DFT results

compound & case & method & remark & overall reaction energy, normalised to the number of atoms removed [eV] \\
\hline
amorphous-phase AlF$_{3}$ & reaction Al* + 3 F* + 3 SiI4(g) → Al vacancy + AlI3(g) + 3 SiFI3(g) at a top Al atom (originally bonded to 5 F), surface unit cell of 1.39 nm² & rev-vdW-DF2//r2SCAN+rVV10 & r2SCAN+rVV10 missed its lab check on which materials etch; one site of one small amorphous model & 3.19 \\